Simulation summary

ReGaSi [P4/nmm], (001) surface by learned potential, on a structure that it relaxed and DFT didn't => carbon adsorption energy predicted by a machine-learning interatomic potential on a structure optimised by the potential rather than by DFT 2.54 eV, oxygen adsorption energy predicted by a machine-learning interatomic potential on a structure optimised by the potential rather than by DFT 0.17 eV, E$_{ads}$(C) − E$_{ads}$(O) from an MLIP (MLIP-relaxed structure, no DFT relaxation) 2.37 eV